DFT results

r2SCAN+D4 gives monoclinic In₄NP₃ (Cm) a formation energy of -0.19 eV/atom.

BEEF-vdW gives tetragonal AlGa₂LaMg (I4̄m2) a formation energy of -0.47 eV/atom.

r²SCAN gives CuZn2AlSe4 (I-42m) a formation energy of -0.80 eV/atom.

GGA-PBEsol predicts that tetragonal FrNbS₄Tl₂ (I4̄2m) has a formation energy of -0.81 eV/atom.